Calculated properties

compound & symmetry & case & method & calculated minimum vertical band gap [eV] \\
\hline
NaAgAu2Se2 & C2/m & - & HLE16 & 2.995 \\
ordered BeS$_{0.5}$Se$_{0.5}$ & P$\bar{4}$m2 & +1.6% uniaxial strain along [110], other dimensions held & GGA-PBEsol & 2.509 \\